Task: estimate the PET-OMAD-S (machine-learned potential) result for YOs4Sb12 (Im-3).
Answer: lowest zone-center optical phonon frequency (negative if imaginary) -53.07 cm^-1

Q: What does MACE-MPA-0+D3(BJ) (machine-learned potential) give for Mo2SSe2Te (P3m1) (+1.5% biaxial strain in the (0001) plane)?
A: The lowest zone-center optical phonon frequency (negative if imaginary) is 18.37 cm^-1.